First-principles data

acidic Si–N hydrolysis (cluster: SiF₃-NHSi(CH₃)₃, model for: SiCN, etchant: aq. H₃O⁺), 3 additional explicit waters, etchant concentration 1 mol/L, associative mechanism, alternative to the lowest-energy path located by ωB97M-V/SMD//B3LYP-D4 (remark: this method missed its lab check; probably too high, as the hydronium must stay beside the bond; ωB97M-V's Si-N barriers are far below those from measured etch rates) => Gibbs energy barrier at 25 °C (largest rise from the reactants or any minimum reached first) 59.0 kJ/mol
hydrolysis of the Si–O bond in the SiO₂ cluster model Si(OSiH₃)(OH)₂-OSiH₃ by H2O in aqueous solution, associative reaction in pure water with 6 more waters included explicitly, alternative to the lowest route found by ωB97M-V/C-PCM//B3LYP-D4 (remark: this method missed its lab check) => Gibbs energy barrier at 25 °C (largest rise from the reactants or any minimum reached first) 81.6 kJ/mol
oxidation by H₂O₂(aq) combined with F⁻ of the germanium-silicon bond in the GeH₂(OH)-SiH₃ cluster used to model SiGe, explicit solvation +3 H2O, 1 M etchant, components pre-bound, alternative to the lowest path located, stepwise oxidation by ωB97M-V/C-PCM//B3LYP-D4 (remark: this method missed its lab check; rough, as a constrained structure stands in for a saddle; ωB97M-V's barriers for Ge and SiGe are far above those from measured etch rates) => Gibbs energy barrier at 25 °C (largest rise from the reactants or any minimum reached first) 79.7 kJ/mol
Si-N bond scission by aqueous HF in Si(NH₂)₃-NH₂ (a model cluster for Si3N4), 2 additional explicit water molecules, 1 M etchant, associative mechanism by DLPNO-CCSD(T)/CBS//B3LYP-D4 plus ωB97M-V/SMD solvation (remark: this method missed its lab check; ωB97M-V's Si-N barriers are far below those from measured etch rates) => Gibbs energy barrier at 25 °C (largest rise from the reactants or any minimum reached first) 16.7 kJ/mol, log10 of the Eyring rate per bond in s⁻¹ (25 °C, 1 mol/L of etchant) 9.9
the aqueous cleavage of the Si-Si bond of SiH2(SiH3)-SiH3 (a cluster model of silicon) by F⁻, 4 further explicit waters, etchant at 1 mol/L, an alternative to the lowest path found, associative path by ωB97M-V/SMD//B3LYP-D4 (remark: this method missed its lab check) => Gibbs energy barrier at 25 °C (largest rise from the reactants or any minimum reached first) 113.9 kJ/mol
H₂O₂-mediated In-N cleavage of cluster In(OH)F(H₂O)-NHIn(OH)₂(H₂O) (modelling InN) in aqueous solution, O-O bond kept, 1 M etchant, 3 more waters treated explicitly, bond from the metal to the incoming group forms first by PBE0-D3(BJ)/SMD//B3LYP-D4 (remark: this method missed its lab check; the metal has fewer neighbors than in many solids, so may react far more easily than its film; the metal may hold too few waters; ωB97M-V's barriers on metals are below measured ones; forms with a further bridge, which can be much lower, were left out) => Gibbs energy barrier at 25 °C (largest rise from the reactants or any minimum reached first, even off the path) 61.5 kJ/mol, log10 of the Eyring rate per bond in s⁻¹ (25 °C, 1 mol/L of etchant) 2.0
aqueous-phase scission of the Si-N linkage of the cluster Si(NH₂)(OH)₂-NH₂ (model for Si3N4) by HO₂⁻, keeping the anion's O-O bond unbroken, microsolvated by 3 additional waters, etchant at 1 mol L⁻¹, second alternative to the lowest-energy path found, associative mechanism by ωB97M-V/C-PCM//B3LYP-D4 (remark: this method missed its lab check; ωB97M-V's Si-N barriers are far below those from measured etch rates) => Gibbs energy barrier at 25 °C (largest rise from the reactants or any minimum reached first) 60.8 kJ/mol
aqueous cleavage of the Si-As bond of SiH2(OH)-AsH2 (a cluster model of arsenic-doped silicon) by water (helped by H3PO4), 1 M etchant, +3 explicit H2O, direct reaction, no adduct formed by r2SCAN-D4/SMD//B3LYP-D4 (remark: this method missed its lab check) => Gibbs energy barrier at 25 °C (largest rise from the reactants or any minimum reached first) 66.8 kJ/mol, log10 of the Eyring rate per bond in s⁻¹ (25 °C, 1 mol/L of etchant) 1.1
peroxyacetic acid/HF oxidation of the Si-Si bond in the silicon cluster model SiF₃-SiH₃, in water, stepwise oxidation by 1 molar preassociated etchant with 3 added explicit waters by r2SCAN-D4/SMD//B3LYP-D4 (remark: this method missed its lab check) => Gibbs energy barrier at 25 °C (largest rise from the reactants or any minimum reached first) 21.8 kJ/mol, log10 of the Eyring rate per bond in s⁻¹ (25 °C, 1 mol/L of preassociated etchant) 9.0
solution-phase oxidation of the Ge-Ge linkage of GeH₂(OH)-GeH₃ (a molecular cluster representing germanium) by H₂O₂ together with NH₃ in water, explicit solvation +3 H2O, 1 M etchant, components pre-bound, alternative to the lowest path located, stepwise oxidation by r2SCAN-D4/SMD//B3LYP-D4 (remark: this method missed its lab check; ωB97M-V's barriers for Ge and SiGe are far above those from measured etch rates) => Gibbs energy barrier at 25 °C (largest rise from the reactants or any minimum reached first) 63.2 kJ/mol
Si–H bond-breaking reaction of Si(SiH₃)(SnH₃)(OH)–H, a cluster model for SiGeSn, with HF₂⁻(aq), 3 additional explicit water molecules, 1 M etchant, associative mechanism by PBE0-D3(BJ)/SMD//B3LYP-D4 (remark: this method missed its lab check) => Gibbs energy barrier at 25 °C (largest rise from the reactants or any minimum reached first) 62.7 kJ/mol, log10 of the Eyring rate per bond in s⁻¹ (25 °C, 1 mol/L of etchant) 1.8
wet chemical oxidation of the Si-Si bond of SiH(SiH₃)₂-SiH₃ (Si cluster model) with aqueous H₂O₂, 4 extra explicit H2O, [etchant] = 1 M, multistep oxidation pathway by PBE0-D3(BJ)/SMD//B3LYP-D4 (remark: this method missed its lab check) => Gibbs energy barrier at 25 °C (largest rise from the reactants or any minimum reached first) 120.0 kJ/mol, log10 of the Eyring rate per bond in s⁻¹ (25 °C, 1 mol/L of etchant) -8.2